bare (0001) face of ruthenium, tricarbonyl(trimethylenemethane)ruthenium adsorbed on a full inhibitor layer of iodoethane (bound by EtI → C2H4* + I* + ½ H2; 2.5 per nm²), 1.57 nm² supercell, gas pressure 10 Pa by transition-state theory on optB88-vdW//r²SCAN+rVV10 (remark: not checked against measurements; with estimated vibrations) => lg θeq for molecular adsorption at 250 °C, with no reactions considered -7.5
Si–O bond cleavage in SiH₂(OSiH₃)–OSiH₃ (HSQ cluster model) by OH⁻ in aqueous solution, plus 3 explicit H2O, etchant conc. 1 M, proceeding associatively by ωB97M-V/C-PCM//B3LYP-D4 (remark: this method missed its lab check; the change with temperature is unreliable) => log10 of the pseudo-first-order Eyring rate constant per bond in s⁻¹ at 80 °C and 1 mol/L etchant 4.9
reaction SiHOC(CH3)(CHC(CH3)(O))* → SiOC(CH3)(CHC(CH3)(O))* + H* on Ni/Si-terminated NiSi(010) (axes b < a < c) by harmonic transition-state theory on r²SCAN+rVV10//rev-vdW-DF2 (remark: the same calculation in rev-vdW-DF2 missed its lab check on barriers) => decadic logarithm of the forward rate coefficient in s⁻¹ at 200 °C 8.3, decadic logarithm of the forward rate coefficient in s⁻¹ at 300 °C 9.2, decadic logarithm of the forward rate coefficient in s⁻¹ at 400 °C 9.8, log10 of the site-normalized backward rate constant in s⁻¹ at unit coverages, 300 °C 6.5
Al at the Cu(111)/3C-SiC(111) coincidence interface with Si-terminated SiC, A = 0.72 nm² per solute, coincidence lattice of 13:9 surface meshes, azimuthal rotation 13.9°, SiC strained by -1.4% and -1.4% by GGA-PBEsol (remark: the same calculation in r2SCAN missed its lab check; an idealized interface, with no sites tried inside the SiC; the conductor would break within itself first; includes a transfer of charge that parted faces wouldn't have) => Rice-Wang ΔW_sep per solute, solute retained on the cleaved SiC surface (< 0 embrittling) -0.76 eV
the aqueous equilibrium [VO2(OH)2]⁻ + C2H4O2 ⇌ [VO2(C2H3O2)(OH)]⁻ + H2O, ligand, in any protonation state: acetate by PBE0-D3(BJ)/SMD//B3LYP-D4 with 12 explicit outer waters (remark: not checked against measurements, and ωB97M-V/SMD's mean absolute error on binding constants is 1.8 log units) => log K at 25 °C -1.6
HfO₂(-111) (monoclinic, fluorinated surface, 18.3 F/nm²), reaction Hf* + 4 F* + 4 SiBr4(g) → Hf vacancy + HfBr4(g) + 4 SiFBr3(g) at a top Hf atom (originally bonded to already come out onto the surface, 6.3 Å from its site, and has 6 F), reconstructed surface, 1.31 nm² cell by rev-vdW-DF2//r²SCAN+rVV10 (remark: r2SCAN+rVV10 missed its lab check on which materials etch; the surface has many rebuilt forms, and lower ones may exist; the surface is metastable, as it has a lower form) => net reaction energy per atom removed 1.20 eV
electron-impact fragmentation of HfF₃(NH₂) gas into the cation HfF₂(NH₂)⁺ and the atomic anion F⁻ by B2GP-PLYP-D3(BJ)//ωB97X-D3(BJ) (remark: not checked against measurements) => thermodynamic threshold (T = 0 K) 10.74 eV
amorphous InGaZnO4 (cooled at 270 K/ps), In atom (bonded to 5 O; 3.69 Å from the defect) at an O vacancy (charge +2; the missing O was bonded to 1 In, 1 Ga and 1 Zn; nearest metals In at 2.6 Å, Zn at 2.7 Å, Zn at 2.8 Å, Ga at 2.9 Å and In at 3.1 Å) by r²SCAN (remark: such values missed their lab check, which had only other elements; a learned potential made the glass; includes a lasting rearrangement of the glass) => ¹¹⁵In quadrupolar coupling constant C_Q 263 MHz, electric-field-gradient (EFG) asymmetry η 0.30
amorphous gallium zinc oxide with an atomic Ga:Zn ratio of 1:5, O atom (bonded to 1 Ga and 3 Zn; 2.55 Å from the defect) at interstitial H (charge +1; as a hydroxyl; nearest metals Zn at 2.4 Å, Zn at 2.6 Å, Zn at 2.6 Å, Zn at 2.6 Å and Zn at 2.7 Å) by LAK on r²SCAN geometries (remark: such values missed their lab check; a learned potential made the glass) => ¹⁷O NMR quadrupolar coupling parameter C_Q -2.94 MHz
tetragonal P42/nmc phase of Hf₀.₅Zr₀.₅O₂ with La (12.5% of cation sites) and Ti (6.25% of cation sites), charge-balanced by vacancies on 3.12% of the O sublattice, fully relaxed, single Hf₁₃Zr₁₃La₄Ti₂O₆₂ SQS by GGA-PBEsol (remark: not checked against measurements; the tetragonal cell is distorted, and is tetragonal only on average) => pseudocubic short-axis length 5.125 Å, second-longest pseudocubic lattice parameter 5.143 Å, longest cell edge in the pseudocubic setting 5.193 Å
Mg and Ta co-doped wurtzite AlN (25% and 12.5% of cation sites, respectively), film orientation (0001), -3% biaxial strain, Al₃₀Mg₁₂Ta₆N₄₈ simulation cell, one quasi-random structure by r²SCAN+rVV10 (remark: not checked against measurements) => longitudinal acoustic velocity along c (open circuit) 8.55 km s⁻¹
H-doped InGaZnO₄ (R3m, 6.25% of O sites substituted, 3.1×10²¹ cm⁻³), crystal with Ga and Zn in separate layers, periodic array of neutral dopants, site beside 1 Ga and 3 Zn, at the undoped r2SCAN lattice, no spin-orbit coupling by HSE06 on r²SCAN geometries (remark: this method missed its lab check; the Fermi level is uncertain) => Fermi level relative to the valence band maximum 4.896 eV, doping-induced increase in optical bandgap 1.907 eV
H₂O on fluorinated anatase TiO₂(101), 5.2 terminal + 5.2 bridging F per nm², undissociated, 0.86 molecules/nm² by rev-vdW-DF2//r²SCAN+rVV10 (remark: not checked against measurements) => adsorption energy, defined as E(adsorbate/surface) − E(surface) − E(free adsorbate) -0.26 eV
dissociative electron attachment to gas-phase SiH(SH) yielding H⁻ and Si(SH) by ωB97M-V//ωB97X-D3(BJ) (remark: not checked against measurements) => thermodynamic threshold (T = 0 K) 2.47 eV
[Mg(OH)(H₂O)₅]⁺(aq), octahedrally coordinated, singlet spin state by ωB97M-V/SMD//B3LYP-D4 with no outer waters => Mg-OH bond order (Wiberg) 0.15, minimum magnesium–water Wiberg bond index 0.08, largest Mg–O(water) Wiberg bond index 0.09
zincblende GaN with 33.3% Yb cation substitution, fully relaxed, single Ga₃₂Yb₁₆N₄₈ SQS by r²SCAN (remark: not checked against measurements) => ΔE vs. wurtzite (B4) 67.0 meV per formula unit
isolated neutral H–Pb atom pair, CM-frame energies, classical scattering off the repulsive wall of the lowest electronic state found by scalar-relativistic CCSD(T) (remark: not checked against measurements) => diffusion cross section at 100 eV 1.29 Å², diffusion cross section at 300 eV 0.634 Å², diffusion cross section at 1000 eV 0.246 Å², diffusion cross section at 3000 eV 0.0896 Å²
tetragonal lanthanum disilicide (LaSi₂) (I4₁/amd), La substituting for Si and paired with an Si self-interstitial, most stable of the geometries considered by r²SCAN + dilute-defect thermodynamics with r²SCAN vibrations (remark: not checked against measurements) => log10 ceq (per lattice site) at 400 °C, stoichiometric composition -48.7, lg cd at thermal equilibrium, 400 °C, +0.2 at.% La off stoichiometry, cd per lattice site -41.6, lg cd at thermal equilibrium, 400 °C, +0.2 at.% Si off stoichiometry, cd per lattice site -52.3
dissociative attachment process e + VOBr₃ → Br + VOBr₂⁻ in the gas phase by ωB97M-V//ωB97X-D3(BJ) (remark: not checked against measurements; unsure, as CCSD(T) disagrees) => thermodynamic threshold (T = 0 K) -0.85 eV
gas-phase dissociative electron attachment e⁻ + SiH(NHtBu)2 → SiH(NHtBu) + NHtBu⁻ by r²SCAN-D4//ωB97X-D3(BJ) (remark: not checked against measurements) => thermodynamic threshold (T = 0 K) 1.90 eV
single W atom on suspended single-layer 1T-HfSe₂ with one V_Se in the top face by rev-vdW-DF2 on r²SCAN+rVV10 geometries (remark: not checked against measurements; may not be converged; a trap on the path costs more to leave; assumes that the spin changes freely) => penetration barrier from above, relative to the landing site 1.23 eV, crossing barrier from the lower face to the upper face, with the landed adatom as initial state 1.58 eV
reaction W(CH3NCH2)(N(CH3)2)* → W(N(CH3)2)* + CH3NCH2* on Si-terminated tetragonal WSi2(112) by harmonic transition-state theory on rev-vdW-DF2 (remark: this method missed its lab check on barriers; the surface itself rearranges; a much lower path may exist; an earlier saddle may be higher) => log10 of the site-normalized backward rate constant in s⁻¹ at unit coverages, 300 °C 7.1
RhH(acac)(OH) formation from Rh(acac) and H₂O via gas-phase oxidative addition, acac: acetylacetonate by transition-state theory with Eckart tunneling on PW6B95-D3(BJ)//ωB97X-D3(BJ) (remark: the same calculation in ωB97M-V missed its lab check on rates; a ground state's spin is unsure; needs a change of spin, so may be far slower; may be far slower at low pressure) => decadic logarithm of the infinite-pressure rate coefficient in cm³ s⁻¹ molecule⁻¹ for the singlet route at 100 °C -14.3, decadic logarithm of the infinite-pressure rate coefficient in cm³ s⁻¹ molecule⁻¹ for the singlet route at 200 °C -14.3, decadic logarithm of the infinite-pressure rate coefficient in cm³ s⁻¹ molecule⁻¹ for the singlet route at 300 °C -14.2, decadic logarithm of the infinite-pressure rate coefficient in cm³ s⁻¹ molecule⁻¹ for the singlet route at 400 °C -14.1
oxygen vacancy in amorphous In–Ga–O (In:Ga = 2:1), S5 (180-atom structural model) by r²SCAN (remark: a learned potential made the glass; not checked against measurements; corrected for the glass's own relaxation) => percolation barrier for migration, referenced to the deepest site, charge +2 1.15 eV
a free-standing (101) film of 5 cation layers cut from tetragonal (P42/nmc) ZrO2, indexed on a 3.6 × 3.6 × 5.2 Å cell, with 1 HCl taken up on each face per 45 Å² cell by r²SCAN+rVV10 (remark: not checked against measurements) => surface energy γ (mean of both faces, relative to the crystal and free HCl at 0 K) 0.73 J m⁻², E_form from bulk monoclinic P21/c and free molecular HCl at 0 K 267.2 meV per cation, E(parent bulk) − E(monoclinic P21/c bulk) 60.9 meV per cation, mean HCl uptake energy per molecule, relative to the adsorbate-free film (negative if downhill) -2.083 eV
one H2 molecule on free-standing pristine monolayer 1H-MoSe2, at the physisorption minimum by r²SCAN+rVV10 => perpendicular distance d of the centre of mass from the sheet's central plane 5.04 Å, acute angle between the molecule's axis and the sheet's normal 54 degrees, net molecular charge (Bader) 0.00 e, minimum distance between H of the molecule and Se of the sheet 3.46 Å, H-H bond length in the molecule 0.743 Å, displacement of the most displaced sheet atom 0.00 Å
dangling bond of Ge3≡Ge• type near the Ge(001)/GeO₂ interface, 1.5 Å into the Ge from interface 2, total charge 0, reaction: Ge-H → bare Ge + H on a nearby anion by r²SCAN + transition-state theory with a kT/h prefactor (remark: one path at one site in one model; not checked against measurements) => common logarithm of the forward rate coefficient in s⁻¹, with zero-point correction, at 125 °C 5.8, common logarithm of the forward rate coefficient in s⁻¹, with zero-point correction, at 400 °C 8.9
electron-impact fragmentation of PO(OH) gas into the cation P(OH)⁺ and the atomic anion O⁻ by CCSD(T)//ωB97X-D3(BJ) (remark: not checked against measurements) => thermodynamic threshold (T = 0 K) 14.13 eV
interstitial O₂ in an amorphous In–Ga–Zn oxide with atomic ratio In:Ga:Zn = 1:1:2, site beside a cavity, triplet O₂ when q = 0, no metal–O bond at either end by r²SCAN (remark: a learned potential made the glass; not checked against measurements, and a related check on crystals missed; one site in one model; includes a lasting rearrangement of the glass) => defect correlation energy U_eff -0.15 eV
the gas-phase reaction As(iBu)Cl2 → AsCl2 + iBu by CCSD(T)//PBE0-D3(BJ) => ΔH_diss(298 K) of the bond 261.9 kJ/mol
amorphous SiO2 with 4.1 OH per nm², reaction O-[C3H9Si]* + MoO2Br2 → O-MoO2Br* + [C3H9Si]Br at a full inhibitor layer of (dimethylamino)trimethylsilane (bound by SiMe3(NMe2) + H* → SiC3H9* + C2H7N; 2.8 per nm²), less one molecule per cell,, 1.45 nm² cell by r²SCAN+rVV10 (remark: one patch of a glass that a learned potential made; the slab has a lower form) => reacting Si-Br distance at the transition state 2.70 Å, reacting Mo-O distance at the transition state 2.10 Å, reacting Si-O distance at the transition state 2.19 Å, reacting Mo-Br distance at the transition state 2.62 Å
the reaction RhO2* → RhO* + O* on Rh(211) by RPBE//rev-vdW-DF2 => energy barrier for the surface reaction from the adsorbed initial state 0.27 eV